First-principles data

Calculations on Al impurity in nickel silicide (NiSi2) (Fm-3m) (element-rich limits at μi = μi(pure element) or where a vacancy formation energy reaches zero, other compounds neglected) with RPBE on r2SCAN geometries (remark: the same calculation in r2SCAN missed its lab check; this route is in doubt) yield an equilibrium Ea for Si-vacancy-assisted diffusion from the ground-state site, Ni-rich of 1.43 eV and an equilibrium activation energy for diffusion by the Si vacancy mechanism, relative to its most stable site (Si-rich limit) of 1.90 eV.